Simulation summary

Within DFT-r2SCAN, RbY₂InS₄ [P-6m2] ((11-20) in-plane biaxial strain of -1%) is found to have an E_strain of 1.564 meV/atom and an average in-plane stress (σxx + σyy)/2 (tensile > 0) of -0.952 GPa.